Y₂SiGeO₇ in Cm, -3% uniaxial deformation along [010], cell otherwise fixed by GGA-PBEsol (remark: doubtful) -> hole conductivity effective mass (directional harmonic mean) 2.597 mₑ